Crystal & Space group & Case & Theory & CQ(⁶⁷Zn) [MHz] & Integrated spin magnetization in the atom's Voronoi volume [electrons] \\
\hline
wurtzite ZnO & P63mc & In–vacancy complex (InZn–VZn), charge 0, spin 1/2, about C1 symmetry, nucleus: Zn with 4 O at 1.92 to 2.01 Å, 2.01 Å from the atom with the most spin & PBEsol on HSE06 geometries & 8.79 & 0.017 \\
ZnGaInO4 & P2/m & Co on the Ga site (CoGa), Ga and Zn ordered in rows, charge 0, spin 2, about Cs symmetry, nucleus: Zn with 4 O at 1.98 to 2.01 Å, 3.34 Å from the atom with the most spin, mean of 2 alike & r2SCAN on HSE06 geometries & -5.92 & 0.010 \\